First-principles data

With GGA-PBE, we obtain for RuNiGeSi in Pm a ΔH<sub>f</sub> of -0.34 eV per atom.
Calculations on a sheet of WCSe (+3% biaxial strain in its plane) with GGA-PBEsol (remark: doubtful: the gap is so narrow that the bands may be crossed or inverted) yield a theoretical minimum direct energy gap of 0.302 eV.
Calculations on Al<sub>2</sub>CS in R3m, #160 (uniaxial [1-100] strain of +0.5%) with PET-OMAD-S (machine-learned potential) yield an E(ε) − E(0) of 0.222 meV/atom and a stress along the uniaxial loading direction (positive for tension) of 0.930 GPa.
With PBE+D3(BJ), we obtain for AlB<sub>2</sub>N<sub>2</sub>P in Cm, #8 (uniaxial [001] strain of -0.5%) (remark: doubtful: the result may have an error that comes from the set-up or the analysis) a distance from aluminum to the furthest atom in its first coordination sphere of 1.873 Å.